Calculated properties

| Formula | System | Theory | Remark | NQCC C_Q for ¹⁷O [MHz] | Quadrupolar asymmetry |
|---|---|---|---|---|---|
| amorphous InGaZnO4 of low density (5.53 g/cm³) | O atom (bonded to 1 In, 1 Ga and 1 Zn; to 1 In, 1 Ga and 2 Zn without the defect; 2.23 Å from the defect) at an O vacancy holding one H (charge -1; as H on metal; the missing O was bonded to 3 In and 1 Ga; nearest metals Zn at 1.4 Å, In at 1.8 Å, In at 2.3 Å, Ga at 3.0 Å and Ga at 3.5 Å) | r2SCAN | such values missed their lab check; a learned potential made the glass; metals trap two of the electrons, and in HSE06 such forms are almost never as stable as charge +1; includes a lasting rearrangement of the glass | 5.67 | 0.67 |